Calculated properties

bare W(110) surface, surface W atom (bonded to 10 W, and to O of the adsorbate; 0.1 Å above the adsorbate-free surface's top heavy atom) beside reacted W(CO)6 (split into C5O5W (on W) and CO (on W)), adsorbed at a surface density of 0.88 × 10¹⁴ per cm² / PBEsol ΔSCF on r2SCAN+rVV10 geometries (remark: its lab check passed, but had no case like this; other products may be lower) / binding energy of the W 4f7/2 photoemission line (zero at the Fermi level, calibrated using one measured line): 31.40 eV / W 4f7/2 binding energy shift relative to the substrate peak: 0.01 eV